Computed values

| Formula | System | Theory | Remark | E(TS) − E(adsorbed reactants) [eV] | TS energy relative to isolated reactants [eV] | Ea,rev (from adsorbed products) [eV] | Overall ΔE‡ including the desorption step (greatest rise from any state to any that follows it) [eV] |
|---|---|---|---|---|---|---|---|
| (101)-oriented alpha-cristobalite SiO2 with a silanol number of 4.9 OH/nm2 (all single silanols) | reaction O-Si(OEt)3* + H2 → O-SiH(OEt)2* + EtOH (co-reactant's ligand exchange; following O-H* + Si(OEt)4 → O-Si(OEt)3* + EtOH; the grafted Si is bonded to one O of the surface), lateral cell size 1.63 nm² | HSE06-D3(BJ)//r2SCAN+rVV10 with a ωB97M-V cluster correction | r2SCAN+rVV10 missed its lab check on barriers | 2.22 | 2.15 | 1.38 | 2.22 |